We ran r2SCAN meta-GGA on the (100) surface of V₅Cr [No. 65] (t_film = 10.4 Å) and found that its density of states within about 0.2 eV of the Fermi energy is 1.410 states/eV per atom.
We ran r2SCAN meta-GGA on the (100) surface of SrIrGe3 [I4mm] (6.7 Å film) and found that its density of states within about 0.2 eV of the Fermi energy is 0.533 states/eV per atom.
We ran MACE-MPA-0 (machine-learned potential) on a neutral S vacancy in Cd5S4Se [I-4] (30-atom cell, from the pure elements) and found that its defect formation enthalpy ΔHf is 2.59 eV.
We ran r2SCAN meta-GGA on Os incorporated on the Ru sublattice in CaNi₂RuO₆ [No. 146] (substituted fraction x = 1/4) and found that its a-axis length is 5.178 Å, its c-axis length is 14.04 Å, its mean dopant–neighbour distance over the 6 closest atoms is 1.924 Å and its ΔV/V (per-atom volumes) is 1.056 %.
When Bi incorporated on the Sn sublattice (site 2 of 3) in Sn₃PtS₃Se₅ [No. 156] (substituted fraction x = 1/9) is calculated with HSE06 hybrid DFT (remark: doubtful: it includes the strain energy of another functional's geometry), the substitutional energy is 1.44 eV.
When a neutral Fe vacancy in FePd2Au [P4/mmm] (32-atom cell, from the pure elements) is calculated with r2SCAN meta-GGA (remark: doubtful: it includes the strain energy of another functional's geometry), the defect formation enthalpy ΔHf is 1.18 eV.
When Fr₂HCl [No. 166] is calculated with HSEsol, the computed minimum vertical band gap is 3.827 eV.
When the (112̄0) surface of CsSrBiBr₆ [No. 149] (t_film = 15.3 Å) is calculated with DFT (PBEsol), the computed band-gap energy is 2.97 eV.